Calculated properties

r2SCAN+rVV10 predicts that In12 Mg2 P1 Sn10 Te23(011) (Imm2, No. 44) has a surface energy of 0.39 J/m². r2SCAN predicts that the (02-21) surface of PbHfO3 (R3c) has a surface energy of 1.15 J/m².